HfTiAl4 (F-43m) by DFT-LDA => formation energy from the elements -0.40 eV atom⁻¹
Zn2Ca2SrBaTe6 (Amm2) by MS-PBEl => formation energy from the elements -1.30 eV atom⁻¹
BaZn2O3 (Immm) by MS0 => formation energy from the elements -1.91 eV atom⁻¹
Mg2CdZn2Se5 (Imm2) by GGA-PBEsol => formation energy from the elements -0.85 eV atom⁻¹
VLi3S2Se2 (Cmm2) by HSE (remark: doubtful: it includes the strain energy of another functional's geometry) => formation energy from the elements -1.16 eV atom⁻¹
Ta2BaO6 (P4/mmm) by GAM => formation energy from the elements -2.53 eV atom⁻¹
ZnIn2Se4 (I-4) by PET-OMAD-S (machine-learned potential) => formation energy from the elements -0.56 eV atom⁻¹
BaTl2Se4 (Cccm) by r²SCAN+D3(BJ) (remark: doubtful: it includes the strain energy of another functional's geometry) => formation energy from the elements -0.90 eV atom⁻¹
Ca3SnPb2Se6 (C2/m) by GGA-PBEsol => formation energy from the elements -1.27 eV atom⁻¹
RhKTe2 (P-3m1) by DFT-LDA (remark: doubtful: it includes the strain energy of another functional's geometry) => formation energy from the elements -0.64 eV atom⁻¹
KCuS (Pnma) by PET-OMAD-S (machine-learned potential) => formation energy from the elements -0.73 eV atom⁻¹
GaPSiS (P3m1) by PET-OMat-S+D3(BJ) (machine-learned potential) => formation energy from the elements -0.42 eV atom⁻¹